1. clean InAs(110), reaction Ga(C2H5)3(g) → Ga(C2H5)2* + C2H5* (dissociative adsorption; Ga(C2H5)2 goes to the As atom and C2H5 to the In atom) at two bonded surface atoms (bare In and bare As), 1.57 nm² cell: r2SCAN+rVV10 Ga-As distance at the transition state (a bond that the reaction forms) 2.54 Å, C-In distance at the transition state (a bond that the reaction forms) 2.36 Å, Ga-C distance at the transition state (a bond that the reaction breaks) 2.43 Å, lower bound on the transition state's imaginary frequency 43 cm-1